Crystal  Symmetry  Method  Result
BFe2Ga2La  P4/mmm, tetragonal  r2SCAN meta-GGA  magnitude of the B quadrupole coupling constant 1.35 MHz; highest pure quadrupole resonance frequency of boron 0.675 MHz
Ir2MgTa2  P4/mbm, tetragonal  r2SCAN meta-GGA  CIE 1976 lightness 77; CIELAB a* (+ red, − green) 1; color parameter b* 0.00; C* 1
Ca2Sn3O8  C2/m  r2SCAN meta-GGA  first-order pressure coefficient of the electronic gap 46.8 meV/GPa; calculated volumetric deformation potential of the energy gap -5.58 eV; calculated volume deformation potential of the minimum direct band gap -6.04 eV; incompressibility K 119 GPa
Al2O3  C2/m, monoclinic  r2SCAN meta-GGA  density of states effective mass for electrons 0.43 m0; 300 K effective density of conduction-band states NC 7.1e+18 cm⁻³; splitting between the lowest and second-lowest conduction bands 2.71 eV; effective mass of holes 2.2 m0; hole DOS mass mdh 4.0 m0; NV (300 K) 2e+20 cm⁻³
Se8Ta3W  Cm, monoclinic  r2SCAN+rVV10  mean atoms-in-molecules (AIM) charge on Ta 1.66 e; mean atoms-in-molecules (AIM) charge on W 1.06 e; mean atoms-in-molecules (AIM) charge on Se -0.76 e
As2Ba2OZn2  C2/m, monoclinic  r2SCAN meta-GGA  elastic stiffness C11 117 GPa; elastic stiffness C12 22.9 GPa; elastic stiffness C13 34.7 GPa; elastic stiffness C22 130 GPa; elastic stiffness C23 37.6 GPa; elastic stiffness C33 77.3 GPa
Al2Ca5In  I4/mcm, tetragonal  r2SCAN meta-GGA  logarithmic derivative of the magnetic moment with respect to volume 0.18; incompressibility K 30.0 GPa
Br8Co2CsPd  R-3, rhombohedral  r2SCAN+U+rVV10  hole effective mass in the ab plane 2.2 m0; c-axis hole effective mass 1.9 m0
O5SeW  Cc, monoclinic  r2SCAN meta-GGA  electron effective mass along [001] 1.1 m0; electron effective mass along b 9.6 m0
Ag2MgAlSe4  I-4  r2SCAN+rVV10  V/N 25.1 Å3/atom
Ca5Ge2Te2  Cmce, orthorhombic  r2SCAN+rVV10  elastic stiffness C11 87.7 GPa; elastic stiffness C12 21.9 GPa; elastic stiffness C13 21.9 GPa; elastic stiffness C22 95.2 GPa; elastic stiffness C23 23.5 GPa; elastic stiffness C33 93.2 GPa
Ga5MgPt  P4/mmm, tetragonal  r2SCAN meta-GGA  mean imaginary part of the interband dielectric function from 800 to 2500 nm 60
CoLa6PtRh2  R3, rhombohedral  r2SCAN meta-GGA  shear modulus of elasticity 14.6 GPa; elastic modulus (E) 39.6 GPa; ν 0.35; density ρ 7.33 g/cm3; incompressibility K 45.3 GPa; AU 0.26
CuMgZr  I4mm, tetragonal  r2SCAN meta-GGA  σ_abs/V for a small spherical nanoparticle in water at λ = 400–700 nm 17 μm²/μm³; σ_abs/V for a small spherical nanoparticle in water at λ = 700–1350 nm 7.6 μm²/μm³
La3Np2O10  P-1, triclinic  r2SCAN+U  number of 5d electrons per lanthanum atom in filled states 1.1; DOS-weighted average of E − E_VBM over occupied La 5d states -3.07 eV; number of 4f electrons per lanthanum atom in filled states 0.2; DOS-weighted average of E − E_VBM over occupied La 4f states -1.95 eV; number of 6d electrons per neptunium atom in filled states 1.5; DOS-weighted average of E − E_VBM over occupied Np 6d states -3.82 eV
AgBi2SnS5  Cmc21  r2SCAN+rVV10  closest Ag–S contact distance 2.44 Å; closest Sn–S contact distance 2.55 Å; closest Bi–S contact distance 2.66 Å
Ca2ScTe4Y  P2/m, monoclinic  r2SCAN+rVV10  elastic stiffness C44 46.5 GPa; elastic stiffness C55 46.5 GPa; elastic stiffness C66 34.0 GPa; elastic stiffness C15 -18.5 GPa; elastic stiffness C25 18.4 GPa; elastic stiffness C35 -0.1 GPa
Ba2Au4Zn3Bi  P-4m2  r2SCAN meta-GGA  real part of the dielectric function at 633 nm -9.2; imaginary relative permittivity (2nk) at 633 nm 17
InTe3YZn  P2_1/m, monoclinic  r2SCAN+rVV10 shifted to the HSE06 gap  long-wavelength refractive index 3.10; electronic contribution to the dielectric constant 9.59; refractive index at a wavelength of 589 nm 3.63; optical anisotropy Δn in the long-wavelength limit 0.064; birefringence (λ = 589 nm) 0.081; direct-transition absorption onset at α = 1 × 10⁴ cm⁻¹ 1.46 eV
Bi3CoO7  Ama2, orthorhombic  r2SCAN+U  elastic stiffness C44 54.6 GPa; elastic stiffness C55 37.8 GPa; elastic stiffness C66 58.7 GPa
Fe3NiN  Cmcm  r2SCAN with spin–orbit coupling  orbital moment μL of Ni for spins parallel to the c axis 0.069 Bohr magnetons; orbital moment μL of N for spins parallel to the c axis 0.004 Bohr magnetons; orbital contribution to the Ni magnetic moment with spins oriented along the a axis 0.060 Bohr magnetons; orbital contribution to the N magnetic moment with spins oriented along the a axis 0.002 Bohr magnetons
HfNb14Ta  Cmmm, orthorhombic  r2SCAN meta-GGA  minimum Nb–Nb interatomic distance 2.78 Å; closest Hf–Nb contact distance 2.89 Å; closest Ta–Nb contact distance 2.89 Å
RuRh4  I4/m  r2SCAN meta-GGA  imaginary part of the interband dielectric function at 0.5 eV 181; imaginary part of the interband dielectric function at 0.75 eV 90; imaginary part of the interband dielectric function at 1 eV 66; imaginary part of the interband dielectric function at 1.25 eV 62; imaginary part of the interband dielectric function at 1.5 eV 55; imaginary part of the interband dielectric function at 2 eV 35
Be13Gd  Fm-3c, cubic  r2SCAN meta-GGA  N_5d(EF) of Gd in states/(eV·Gd atom) 0.57; N_4f(EF) of Gd in states/(eV·Gd atom) 0.018
Br8Ce2KNa  P2/m, monoclinic  r2SCAN+U  formation enthalpy -2.09 eV atom⁻¹
Cl3ErY  C2/m, monoclinic  r2SCAN+rVV10 shifted to the HSE06 gap  refractive index for 589 nm light polarised parallel to the b-axis 2.45; index of refraction along a at a wavelength of 589 nm 1.70; refractive index at 589 nm normal to the ab plane 2.66
Br4CdLiTl  P2_1/m, monoclinic  r2SCAN+rVV10  E_above_hull 78 meV/atom; cohesive energy per atom 2.76 eV atom⁻¹; density ρ 5.26 g/cm3; formation energy with SOC -1.127 eV atom⁻¹
Ca2Cl8InNa  P2/m, monoclinic  r2SCAN+rVV10 shifted to the HSE06 gap  long-wavelength refractive index 1.72; electronic contribution to the dielectric constant 2.95; refractive index at a wavelength of 589 nm 1.74; optical anisotropy Δn in the long-wavelength limit 0.026; birefringence (λ = 589 nm) 0.028; Abbe number 39
NiP3Rh4Y2  P-4m2, tetragonal  r2SCAN meta-GGA  ħω_p 2.68 eV; rms band velocity at the Fermi level 2.82 ×10⁵ m/s; electrical resistivity times electron MFP 22.1 ×10⁻¹⁶ Ω m²; lowest free-carrier plasma energy 2.15 eV; largest principal plasma frequency 2.91 eV; ρλ product along the best axis 19.2 ×10⁻¹⁶ Ω m²
ordered Ba0.25Sr0.75Te  Pm-3m, cubic  r2SCAN+rVV10  Vzz at the Ba nucleus 0.00 ×10²¹ V/m²; Vzz at the Sr nucleus 0.072 ×10²¹ V/m²; EFG asymmetry parameter η at the Sr site 0.00; magnitude of the Sr quadrupole coupling constant 0.531 MHz; highest pure quadrupole resonance frequency of strontium 0.089 MHz
CeF6Sr  Fm-3m, cubic  r2SCAN meta-GGA  number of 5d electrons per cerium atom in filled states 1.1; DOS-weighted average of E − E_VBM over occupied Ce 5d states -1.42 eV; number of 4f electrons per cerium atom in filled states 0.8; DOS-weighted average of E − E_VBM over occupied Ce 4f states -0.64 eV; number of 2p electrons per fluorine atom in filled states 5.5; DOS-weighted average of E − E_VBM over occupied F 2p states -0.68 eV
Nb4MoS8  P63/mmc  r2SCAN meta-GGA  closest Nb–S contact distance 2.45 Å; closest Mo–S contact distance 2.47 Å